When an O atom (bonded to 4 In; 3.12 Å from the defect) at an O vacancy (charge 0; the missing O was bonded to 2 In and 2 Zn; nearest metals In at 1.7 Å, Zn at 1.7 Å, In at 2.4 Å, Zn at 2.7 Å and Zn at 3.1 Å) in amorphous In-Ga-Zn oxide (In:Ga:Zn = 5:1:6) is calculated with r²SCAN (remark: such values missed their lab check; a learned potential made the glass; the sign means little, as η is near 1), the C_Q(¹⁷O) is 1.74 MHz and the η_Q is 0.90.